{"compound": "Mo", "space_group": "#229", "system": "pair of substitutional Cl and S atoms on the Mo sublattice, supercell of 108 sites, relaxed pair distance 4.49 Å, unrelaxed 4.46 Å, 1 shared host neighbour", "method": "r2SCAN meta-GGA", "remark": "this method missed its lab check on indium's pairs in Cu and Ag; may not be converged with the k-mesh", "binding energy (positive if they attract) [eV]": -0.022}
{"compound": "ruthenium", "space_group": "P63/mmc", "system": "Al-F complex (substitutional Al and off-center substitutional F on two Ru sites), supercell of 96 sites, pair distance 3.19 Å, ideal sites 2.65 Å apart, no shared host neighbours, F with 3 neighbouring Ru", "method": "RPBE on rescaled r2SCAN geometries", "remark": "the same calculation in r2SCAN missed its lab check on indium's pairs in Cu and Ag; may include binding to the vacancy beside F; the interaction reaches far, so further shells and periodic images may matter", "binding energy (positive if they attract) [eV]": 0.224}